Calculated properties

compound; system; method; remark; log10 of the rate per molecule in s⁻¹ at a co-reactant partial pressure of 100 Pa and 200 °C; log10 of the rate per molecule in s⁻¹ at a co-reactant partial pressure of 100 Pa and 300 °C; log10 of the rate per molecule in s⁻¹ at a co-reactant partial pressure of 100 Pa and 400 °C
gas-phase reaction Cu(hfac)2 + H2 → CuH(hfac) + Hhfac; hfac: hexafluoroacetylacetonato; transition-state theory on r2SCAN-D4//PBE0-D3(BJ); "not checked against measurements; the saddle lies below the separated products; oxidative addition wasn't searched"; -7.8; -5.6; -4.1